rhombohedral SbSiTe3 (R-3) was studied in r²SCAN, where its E_form equals -0.1 eV/atom.